Simulation summary

(100) CaPbTe₂ surface [P4/mmm] by r²SCAN => surface energy 0.4 J/m2
(201) Mg₆ZnMnO₈ surface [P4/mmm] by r²SCAN+U => surface energy 1.3 J/m2